DFT results

- surface-hydroxylated m-ZrO2(-111) (4.5 OH_br/nm²), surface Zr atom (bonded to 6 O; 1.8 Å below the adsorbate-free surface's top heavy atom) beside reacted XeF2 (split into Xe (with no bond to the surface) and 2 × F (on Zr)), θ = 0.75 nm⁻²: PBEsol ΔSCF on r²SCAN+rVV10 geometries (remark: its lab check passed, but had no case like this; its calibration, in a metal, may not carry over; other products may be lower; less sure for a transition metal in a compound) BE(Zr 3d5/2) relative to E_vac of the surface prior to adsorption (single-line experimental calibration) 185.78 eV